Formula; Theory; V/N [A^3/atom]
rutile palladium dioxide; PBE; 11.1